ScZrNi2 (Amm2) was studied in hybrid DFT (HSE06), where its N(E) within ~0.2 eV of EF equals 0.516 states/eV per atom and its mean Fermi speed equals 4.101 10⁵ m/s.
CrB-type yttrium monosilicide (+1.5% (100) biaxial strain) was studied in PBEsol+SOC, where its N(E) within ~0.2 eV of EF equals 0.572 states/eV per atom and its mean Fermi speed equals 4.138 10⁵ m/s.
Within optB88-vdW, Ca2NiPtN (P4/mmm) is found to have a N(E) within ~0.2 eV of EF of 0.425 states/eV per atom.
Within DFT (r2SCAN), MgLa2Y (I-4m2) (remark: doubtful: the average over energy may be far from the value at the Fermi level itself, and can even change the other way) is found to have a N(E) within ~0.2 eV of EF of 1.402 states/eV per atom.
Mn3FeNi2 (P4/mmm) was studied in DFT (PBEsol) (remark: doubtful: it relaxed to a cell whose proportions differ from the given one's by over 8%), where its N(E) within ~0.2 eV of EF equals 0.959 states/eV per atom, its spin polarization around the Fermi energy equals 7.36 %, its arithmetic mean of the Voigt and Reuss shear moduli equals 75.03 GPa, its Hill Young's modulus EH equals 198.2 GPa, its elastic constant C11 equals 226.8 GPa and its elastic constant C12 equals 175.0 GPa.
Zr2GeN (P63/mmc) was studied in r2SCAN+SOC, where its N(E) within ~0.2 eV of EF equals 0.399 states/eV per atom.
Ba2Cd3Ge (R-3m) was studied in DFT (r2SCAN), where its N(E) within ~0.2 eV of EF equals 0.644 states/eV per atom, its arithmetic mean of the Voigt and Reuss shear moduli equals 18.84 GPa, its Hill Young's modulus EH equals 48.60 GPa, its elastic constant C11 equals 66.84 GPa, its elastic constant C12 equals 28.17 GPa and its elastic constant C13 equals 26.24 GPa.
Within DFT (r2SCAN), Y3NiAl5 (P-62m) is found to have a N(E) within ~0.2 eV of EF of 0.309 states/eV per atom.
Within r2SCAN+SOC, IrRuCu₂Al₄ (No. 35) is found to have a N(E) within ~0.2 eV of EF of 0.331 states/eV per atom.
strontium pernitride (SrN₂) (No. 15) was studied in hybrid DFT (HSE06), where its N(E) within ~0.2 eV of EF equals 0.384 states/eV per atom.
Within DFT (r2SCAN), Ir₃In (No. 139) is found to have a N(E) within ~0.2 eV of EF of 0.529 states/eV per atom, a mean Fermi speed of 2.907 10⁵ m/s, an isotropically averaged Drude plasma energy of 2.857 eV, an in-plane Drude plasma frequency of 3.016 eV, an unscreened plasma frequency along c of 2.511 eV and a mean ρ0 × λ over crystal directions of 21.44 10⁻¹⁶ Ω m².
Within OFR2, ZrTi₂O (No. 65) is found to have a N(E) within ~0.2 eV of EF of 0.609 states/eV per atom and a mean Fermi speed of 2.959 10⁵ m/s.
Nb₃N₂ (No. 167) was studied in vdW-DF3-opt2, where its N(E) within ~0.2 eV of EF equals 0.522 states/eV per atom.
In4AsBi3 (P-43m) (on the lattice of Ga4AsBi3) was studied in DFT (r2SCAN), where its N(E) within ~0.2 eV of EF equals 0.014 states/eV per atom.
ScTiIr₂ (No. 65) was studied in mBEEF, where its N(E) within ~0.2 eV of EF equals 0.555 states/eV per atom and its mean Fermi speed equals 4.443 10⁵ m/s.
Ba₂ZrTaO₆ (No. 225) was studied in r2SCAN+rVV10, where its N(E) within ~0.2 eV of EF equals 0.196 states/eV per atom.